Computed values

Q: What does r2SCAN give for La₂Si₃Zn₆ in P6̄2m, No. 189?
A: The N_5d(EF) of La in states/(eV·La atom) is 0.20, the N_4f(EF) of La in states/(eV·La atom) is 0.028, the N_3d(EF) of Zn in states/(eV·Zn atom) is 0.003 and the N_3p(EF) of Si in states/(eV·Si atom) is 0.045.

Task: estimate the r2SCAN+U+rVV10 result for CoF₃O in C2/m, No. 12.
Answer: shortest O–O bond length 1.21 Å and Co–F nearest-neighbor distance 1.91 Å

Task: estimate the HSE06 result for C5H9Cl5MoNO2 in P21.
Answer: calculated smallest direct gap 3.40 eV

Q: What does r2SCAN+rVV10 give for ClH₃K₄ in Cmmm, No. 65?
A: The calculated smallest direct gap is 4.08 eV.

Task: estimate the r2SCAN result for Zr3Pd4Sb4 in I-42m.
Answer: mean atomic volume 23 Å3/atom

Task: estimate the r2SCAN+U+rVV10 result for Cs2RbCu2Br6 in P-1.
Answer: electric field gradient Vzz at Cs 2.75 ×10²¹ V/m², asymmetry parameter η of the Cs EFG tensor 0.63, unsigned quadrupole coupling constant (QCC) of Cs 0.228 MHz, highest nuclear quadrupole resonance frequency of cesium 0.047 MHz, electric field gradient Vzz at Rb 4.40 ×10²¹ V/m² and asymmetry parameter η of the Rb EFG tensor 0.41

Q: What does r2SCAN+rVV10 give for Br₈CsH₂Re in C2/m, No. 12?
A: The mean atomic volume is 30 Å3/atom.

Q: What does r2SCAN give for B₂Ca₃Ir₇ in R3̄m, No. 166 (remark: metallic, and in good metals electrons carry most of the heat)?
A: The bulk/shear modulus ratio is 2.88, the compressional wave velocity is 4.66 km/s, the shear-wave speed cs is 2.27 km/s, the mean sound speed is 2.55 km/s, the θD is 304 K and the minimum lattice contribution to the thermal conductivity is 0.82 W/(m·K).

Q: What does HSE06 give for HfPbRb₂Te₄ in P2/m, No. 10?
A: The calculated energy band gap is 0.9 eV.

Q: What does r2SCAN+U give for LaMnO₆Sb in P312, No. 149?
A: The modulus of rigidity is 61.0 GPa, the Young's modulus of elasticity is 161 GPa, the Poisson's ratio (μ) is 0.32, the calculated density is 5.74 g cm⁻³, the B is 147 GPa and the universal anisotropy factor AU is 0.84.

Q: What does r2SCAN+rVV10 give for K₂Li₂Te₄Th in C2/m, No. 12?
A: The tellurium 5s band centre (filled states only, valence band top at zero) is -9.71 eV, the number of electrons in occupied 5p states per Te atom is 4.9 and the tellurium 5p band centre (filled states only, valence band top at zero) is -1.28 eV.

Q: What does r2SCAN shifted to the HSE06 gap give for TlTiHF6 in P1?
A: The direct-transition absorption onset at α = 1 × 10⁴ cm⁻¹ is 5.07 eV, the calculated onset–gap separation (E_onset − E_gap) is 0.11 eV, the direct-transition absorption onset at α = 10 × 10⁴ cm⁻¹ is 5.27 eV, the direct contribution to the absorption coefficient at 589 nm is 0.00 per μm and the theoretical maximum power conversion efficiency of a 0.5 μm thick solar cell from direct absorption is 0.0 %.